DFT results

LaTaO4 (space group P21/c) / r2SCAN / average Bader volume of La: 18.8 Å3 / average Bader volume of Ta: 9.2 Å3 / average Bader volume of O: 14.2 Å3
tetragonal Cu1 Hf2 Sb3 (space group P-4m2) / r2SCAN / average Bader volume of Hf: 15.2 Å3 / average Bader volume of Cu: 16.1 Å3 / average Bader volume of Sb: 27.9 Å3
monoclinic C10H12La2O16 (space group P21/c) / r2SCAN+rVV10 / average Bader volume of La: 17.5 Å3 / average Bader volume of H: 4.5 Å3 / average Bader volume of C: 5.9 Å3 / average Bader volume of O: 15.0 Å3
tetragonal Ir1 Ru1 Ti2 (space group P4/mmm) / r2SCAN / average Bader volume of Ti: 9.0 Å3 / average Bader volume of Ru: 19.0 Å3 / average Bader volume of Ir: 21.6 Å3
rhombohedral S1 Sb1 Ti2 (space group R3m) / r2SCAN / average Bader volume of Ti: 10.8 Å3 / average Bader volume of Sb: 28.7 Å3 / average Bader volume of S: 20.7 Å3
tetragonal Ba2 Ge4 Rh1 Zn3 (space group P-4m2) / r2SCAN / average Bader volume of Ba: 25.1 Å3 / average Bader volume of Rh: 21.6 Å3 / average Bader volume of Zn: 16.8 Å3 / average Bader volume of Ge: 22.7 Å3
orthorhombic Cu1 N2 O6 (space group Pmn21) / r2SCAN / average Bader volume of Cu: 10.2 Å3 / average Bader volume of N: 5.9 Å3 / average Bader volume of O: 14.5 Å3
orthorhombic Au4 Ca1 Ge1 (space group Pmma) / r2SCAN / average Bader volume of Ca: 13.0 Å3 / average Bader volume of Au: 22.9 Å3 / average Bader volume of Ge: 15.3 Å3
C13H18N2O5 (space group P21) / r2SCAN+rVV10 / average Bader volume of C: 8.0 Å3 / average Bader volume of H: 5.6 Å3 / average Bader volume of O: 16.1 Å3 / average Bader volume of N: 13.0 Å3
cubic Pt1 Sb1 Ti6 (space group Pm-3) / r2SCAN / average Bader volume of Ti: 12.9 Å3 / average Bader volume of Pt: 28.5 Å3 / average Bader volume of Sb: 27.5 Å3
tetragonal ordered Hf2.5Zr0.5Fe2 (space group P4/mmm) / r2SCAN / average Bader volume of Hf: 15.6 Å3 / average Bader volume of Zr: 21.5 Å3 / average Bader volume of Fe: 17.5 Å3
monoclinic Ba1 Be2 H6 (space group C2/c) / r2SCAN / average Bader volume of Ba: 26.2 Å3 / average Bader volume of Be: 2.1 Å3 / average Bader volume of H: 10.7 Å3
BeSc6Br10 (space group P-1) / r2SCAN+rVV10 / average Bader volume of Be: 23.2 Å3 / average Bader volume of Sc: 12.1 Å3 / average Bader volume of Br: 34.2 Å3
monoclinic C3 Cr4 Ga3 Sc2 (space group C2/c) / r2SCAN / average Bader volume of Sc: 10.4 Å3 / average Bader volume of Cr: 10.0 Å3 / average Bader volume of Ga: 18.8 Å3 / average Bader volume of C: 11.3 Å3
monoclinic Ag1 Al4 Ca1 (space group C2/m) / r2SCAN / average Bader volume of Ca: 14.9 Å3 / average Bader volume of Ag: 29.7 Å3 / average Bader volume of Al: 18.9 Å3
monoclinic O5 Rh1 S1 (space group C2/c) / r2SCAN / average Bader volume of Rh: 11.1 Å3 / average Bader volume of S: 3.5 Å3 / average Bader volume of O: 13.0 Å3
orthorhombic Co1 Ge1 Zr2 (space group Pmn21) / r2SCAN / average Bader volume of Zr: 15.2 Å3 / average Bader volume of Co: 18.9 Å3 / average Bader volume of Ge: 22.3 Å3
orthorhombic Au1 Li2 (space group Pnma) / r2SCAN / average Bader volume of Li: 3.6 Å3 / average Bader volume of Au: 39.1 Å3
LuCoGe (space group Pnma) / r2SCAN / average Bader volume of Lu: 14.4 Å3 / average Bader volume of Co: 15.4 Å3 / average Bader volume of Ge: 20.3 Å3
La2Sc (space group P-62m) / r2SCAN / average Bader volume of La: 34.8 Å3 / average Bader volume of Sc: 29.3 Å3
orthorhombic As1 Nb2 (space group Pmma) / r2SCAN / average Bader volume of Nb: 16.0 Å3 / average Bader volume of As: 19.4 Å3
trigonal Ag4 Cu1 Pd7 (space group P-3m1) / r2SCAN / average Bader volume of Pd: 15.9 Å3 / average Bader volume of Cu: 11.8 Å3 / average Bader volume of Ag: 15.4 Å3
tetragonal Al2 Ru2 Sc1 (space group P4/mbm) / r2SCAN / average Bader volume of Sc: 11.1 Å3 / average Bader volume of Ru: 25.4 Å3 / average Bader volume of Al: 7.3 Å3
monoclinic Mn3 O16 Te2 Ti3 (space group Cm) / r2SCAN+U / average Bader volume of Mn: 9.0 Å3 / average Bader volume of Ti: 7.0 Å3 / average Bader volume of Te: 8.6 Å3 / average Bader volume of O: 14.1 Å3
MnPt3Ge (space group P-1) / r2SCAN / average Bader volume of Mn: 10.5 Å3 / average Bader volume of Pt: 18.1 Å3 / average Bader volume of Ge: 11.9 Å3
orthorhombic Ba1 In7 Sn5 (space group Imm2) / r2SCAN / average Bader volume of Ba: 30.9 Å3 / average Bader volume of In: 28.3 Å3 / average Bader volume of Sn: 30.3 Å3
triclinic C12H9Cl3INO (space group P-1) / r2SCAN+rVV10 / average Bader volume of C: 10.1 Å3 / average Bader volume of H: 5.5 Å3 / average Bader volume of O: 16.3 Å3 / average Bader volume of N: 15.2 Å3 / average Bader volume of I: 47.9 Å3 / average Bader volume of Cl: 29.5 Å3
monoclinic O9 Pb3 Ti2 Zr1 (space group Cm) / r2SCAN / average Bader volume of Pb: 20.2 Å3 / average Bader volume of Zr: 10.2 Å3 / average Bader volume of Ti: 7.2 Å3 / average Bader volume of O: 13.0 Å3
orthorhombic Ag3 Au2 Sr8 (space group Cmmm) / r2SCAN / average Bader volume of Sr: 25.5 Å3 / average Bader volume of Ag: 47.0 Å3 / average Bader volume of Au: 56.9 Å3
monoclinic C11H12F3NO2 (space group P21) / r2SCAN+rVV10 / average Bader volume of C: 8.9 Å3 / average Bader volume of H: 5.7 Å3 / average Bader volume of O: 17.2 Å3 / average Bader volume of N: 12.9 Å3 / average Bader volume of F: 15.7 Å3
triclinic C16H13Cl3N2O3S (space group P-1) / r2SCAN+rVV10 / average Bader volume of C: 8.3 Å3 / average Bader volume of H: 6.2 Å3 / average Bader volume of O: 17.8 Å3 / average Bader volume of N: 13.3 Å3 / average Bader volume of S: 26.0 Å3 / average Bader volume of Cl: 27.8 Å3
monoclinic Eu1 F7 Hf1 (space group P21) / r2SCAN / average Bader volume of Eu: 14.3 Å3 / average Bader volume of Hf: 9.8 Å3 / average Bader volume of F: 15.9 Å3